First-principles data

[r²SCANh] BaSrTiPbO6 (Cm) (remark: doubtful: it includes the strain energy of another functional's geometry): alloy formation enthalpy from the Imm2 parent compounds BaSrPb2O6 and BaSrTi2O6 = 17.88 meV/atom